Simulation summary

| formula | space group | functional | long-wavelength limit of the optical refractive index n∞ | electronic contribution to the dielectric constant | refractive index at 589 nm | Abbe number Vd | direct absorption onset at α = 1 μm⁻¹ [eV] | theoretical absorption onset energy minus bandgap [eV] |
|---|---|---|---|---|---|---|---|---|
| Cs2HgSiCl6 | Fm-3m | r2SCAN+rVV10 shifted to the HSE06 gap | 1.89 | 3.57 | 1.99 | 9.1 | 3.22 | 0.52 |